Simulation summary

formula  space group  case  method  result
CuPdAl2O4  R-3m  -  r2SCAN, for the best-conducting or the mean polarisation  threshold energy for interband transitions to give ε″ = 1 (most conductive or averaged polarisation) 0.62 eV
ordered MgHf0.5Zr1.5N3  P6_3/mmc  -  r2SCAN, for the best-conducting or the mean polarisation  threshold energy for interband transitions to give ε″ = 1 (most conductive or averaged polarisation) 1.00 eV
K5Te  Pmmn  -  r2SCAN, for the best-conducting or the mean polarisation  threshold energy for interband transitions to give ε″ = 1 (most conductive or averaged polarisation) 3.65 eV; lowest plasmon energy for the electric field along the most conductive direction or averaged over directions 2.00 eV
Mg3TiO4  Pm-3m  -  r2SCAN, for the best-conducting or the mean polarisation  threshold energy for interband transitions to give ε″ = 1 (most conductive or averaged polarisation) 6.55 eV; lowest plasmon energy for the electric field along the most conductive direction or averaged over directions 2.25 eV
MoVBa2O6  Fm-3m  -  r2SCAN, for the best-conducting or the mean polarisation  threshold energy for interband transitions to give ε″ = 1 (most conductive or averaged polarisation) 0.45 eV
Au3Cs  R-3m  -  r2SCAN, for the best-conducting or the mean polarisation  threshold energy for interband transitions to give ε″ = 1 (most conductive or averaged polarisation) 1.48 eV
SbO2  P4_2/mnm  -  r2SCAN, for the best-conducting or the mean polarisation  threshold energy for interband transitions to give ε″ = 1 (most conductive or averaged polarisation) 1.26 eV; lowest plasmon energy for the electric field along the most conductive direction or averaged over directions 1.83 eV
RbCs2O  P-3m1  -  r2SCAN, for the best-conducting or the mean polarisation  threshold energy for interband transitions to give ε″ = 1 (most conductive or averaged polarisation) 0.31 eV
Y2GaSiI2  P3m1  -  r2SCAN, for the best-conducting or the mean polarisation  threshold energy for interband transitions to give ε″ = 1 (most conductive or averaged polarisation) 0.49 eV
Sc2SbBr2  P-3m1  -  r2SCAN, for the best-conducting or the mean polarisation  threshold energy for interband transitions to give ε″ = 1 (most conductive or averaged polarisation) 0.79 eV
Sr3NdO4  Pm-3m  -  r2SCAN+rVV10, for the best-conducting or the mean polarisation  threshold energy for interband transitions to give ε″ = 1 (most conductive or averaged polarisation) 1.36 eV; lowest plasmon energy for the electric field along the most conductive direction or averaged over directions 2.17 eV
rock-salt InSe  -  -  r2SCAN+rVV10, for the best-conducting or the mean polarisation  threshold energy for interband transitions to give ε″ = 1 (most conductive or averaged polarisation) 2.38 eV; lowest plasmon energy for the electric field along the most conductive direction or averaged over directions 1.94 eV
PtSrSb  P-6m2  -  r2SCAN, for the best-conducting or the mean polarisation  threshold energy for interband transitions to give ε″ = 1 (most conductive or averaged polarisation) 0.87 eV
TaHg2Bi2O4F4  P2_1/c  -  r2SCAN+rVV10, for the best-conducting or the mean polarisation  threshold energy for interband transitions to give ε″ = 1 (most conductive or averaged polarisation) 4.18 eV; lowest plasmon energy for the electric field along the most conductive direction or averaged over directions 2.09 eV
Y2NF2  P-3m1  -  r2SCAN+D4, for the best-conducting or the mean polarisation  threshold energy for interband transitions to give ε″ = 1 (most conductive or averaged polarisation) 2.66 eV; lowest plasmon energy for the electric field along the most conductive direction or averaged over directions 2.38 eV
Nb4N5  I4/m  -  r2SCAN, for the best-conducting or the mean polarisation  threshold energy for interband transitions to give ε″ = 1 (most conductive or averaged polarisation) 0.61 eV
Ge4W3N9  P-6m2  -  r2SCAN, for the best-conducting or the mean polarisation  threshold energy for interband transitions to give ε″ = 1 (most conductive or averaged polarisation) 1.15 eV; lowest plasmon energy for the electric field along the most conductive direction or averaged over directions 0.85 eV
1T-TiSe2  P-3m1  wavelength: 700, thickness: 10  r2SCAN+D4, for the best-conducting or the mean polarisation  threshold energy for interband transitions to give ε″ = 1 (most conductive or averaged polarisation) 0.39 eV
Tb2PBr2  P-3m1  -  r2SCAN, for the best-conducting or the mean polarisation  threshold energy for interband transitions to give ε″ = 1 (most conductive or averaged polarisation) 2.47 eV; lowest plasmon energy for the electric field along the most conductive direction or averaged over directions 1.72 eV
Sc3CaO2N2  R-3m  -  r2SCAN, for the best-conducting or the mean polarisation  threshold energy for interband transitions to give ε″ = 1 (most conductive or averaged polarisation) 0.66 eV; lowest plasmon energy for the electric field along the most conductive direction or averaged over directions 2.03 eV
1T-TaS2  -  -  r2SCAN, for the best-conducting or the mean polarisation  threshold energy for interband transitions to give ε″ = 1 (most conductive or averaged polarisation) 0.58 eV